With r2SCAN, we obtain for InMnGe (P4/nmm) (remark: doubtful) a lowest zone-centre optic mode frequency (negative when imaginary) of 71.86 1/cm.